Calculated properties

We ran ωB97X-D3(BJ) on gaseous HfHCl⁻ (doublet, anion of: chlorohydridohafnium) and found that its energy of zero-point vibrations is 0.108 eV. We ran ωB97X-D3(BJ) on gaseous Ga(hfac) (name: (hexafluoroacetylacetonato)gallium) and found that its energy of zero-point vibrations is 1.827 eV. We ran ωB97X-D3(BJ) on gaseous SiMe2(OMe)2 (name: dimethoxydimethylsilane) and found that its energy of zero-point vibrations is 4.358 eV. We ran ωB97X-D3(BJ) on gaseous W(PF3)3⁻ (doublet, anion of: tris(trifluorophosphine)tungsten) and found that its energy of zero-point vibrations is 0.866 eV. When gaseous Ru(CO)4(thf)⁺ (doublet, cation of: tetracarbonyl(tetrahydrofuran)ruthenium) is calculated with ωB97X-D3(BJ), the energy of zero-point vibrations is 4.170 eV. When gaseous SiF2I2 (name: difluorodiiodosilane) is calculated with ωB97X-D3(BJ), the energy of zero-point vibrations is 0.227 eV, the smallest harmonic wavenumber is 84 cm^-1 and the highest harmonic frequency ω$_{max}$ is 967 cm^-1. When gaseous SiEt3 (name: triethylsilicon) is calculated with ωB97X-D3(BJ), the energy of zero-point vibrations is 5.391 eV. When gaseous PClBr2⁺ (doublet, cation of: dibromochlorophosphine) is calculated with ωB97X-D3(BJ), the energy of zero-point vibrations is 0.130 eV. We ran ωB97X-D3(BJ) on gaseous ZrCpBr3⁻ (doublet, anion of: tribromo(cyclopentadienyl)zirconium) and found that its energy of zero-point vibrations is 2.351 eV. When gaseous IrS2 (name: iridium disulfide) is calculated with ωB97X-D3(BJ), the energy of zero-point vibrations is 0.077 eV. When gaseous SeHI (name: hydridoiodoselenium) is calculated with ωB97X-D3(BJ), the energy of zero-point vibrations is 0.218 eV. We ran ωB97X-D3(BJ) on gaseous CI (name: iodomethylidyne radical) and found that its energy of zero-point vibrations is 0.041 eV and its harmonic wavenumber (ω$_e$) is 666 cm^-1. We ran ωB97X-D3(BJ) on gaseous MoO2FCl (name: chlorofluorodioxomolybdenum) and found that its energy of zero-point vibrations is 0.287 eV, its smallest harmonic wavenumber is 154 cm^-1 and its highest harmonic frequency ω$_{max}$ is 1116 cm^-1. We ran ωB97X-D3(BJ) on gaseous PdCp (name: (cyclopentadienyl)palladium) (remark: a structure keeps a stray imaginary mode) and found that its energy of zero-point vibrations is 2.203 eV. We ran ωB97X-D3(BJ) on gaseous PHF2⁻ (doublet, anion of: difluorophosphine) (remark: the ion is at best metastable) and found that its energy of zero-point vibrations is 0.301 eV. We ran ωB97X-D3(BJ) on gaseous WClBr2⁻ (quintet, anion of: dibromochlorotungsten) and found that its energy of zero-point vibrations is 0.060 eV. When gaseous Sc(OH)3⁺ (doublet, cation of: trihydroxoscandium) is calculated with ωB97X-D3(BJ), the energy of zero-point vibrations is 1.018 eV, the smallest harmonic wavenumber is 101 cm^-1 and the highest harmonic frequency ω$_{max}$ is 3924 cm^-1. We ran ωB97X-D3(BJ) on gaseous Sb(SH)2⁻ (singlet, anion of: bis(sulfanyl)antimony) and found that its energy of zero-point vibrations is 0.505 eV, its smallest harmonic wavenumber is 119 cm^-1 and its highest harmonic frequency ω$_{max}$ is 2720 cm^-1. We ran ωB97X-D3(BJ) on gaseous Te(SiH3)2⁺ (doublet, cation of: bis(silyl)tellurium) and found that its energy of zero-point vibrations is 1.384 eV. We ran ωB97X-D3(BJ) on gaseous MoPhF5⁻ (doublet, anion of: pentafluoro(phenyl)molybdenum) and found that its energy of zero-point vibrations is 2.756 eV. We ran ωB97X-D3(BJ) on gaseous MoCp(allyl)(CO) (name: (allyl)(carbonyl)(cyclopentadienyl)molybdenum) (remark: a ground state's spin is unsure) and found that its energy of zero-point vibrations is 4.501 eV. We ran ωB97X-D3(BJ) on gaseous RuBr4 (name: ruthenium tetrabromide) and found that its energy of zero-point vibrations is 0.099 eV, its smallest harmonic wavenumber is 63 cm^-1 and its highest harmonic frequency ω$_{max}$ is 341 cm^-1. We ran ωB97X-D3(BJ) on gaseous Te(OMe)⁺ (triplet, cation of: methoxotellurium) and found that its energy of zero-point vibrations is 1.128 eV, its smallest harmonic wavenumber is 87 cm^-1 and its highest harmonic frequency ω$_{max}$ is 3216 cm^-1. We ran ωB97X-D3(BJ) on gaseous RuF2Cl⁺ (quintet, cation of: chlorodifluororuthenium) (remark: a ground state's spin is unsure) and found that its energy of zero-point vibrations is 0.156 eV.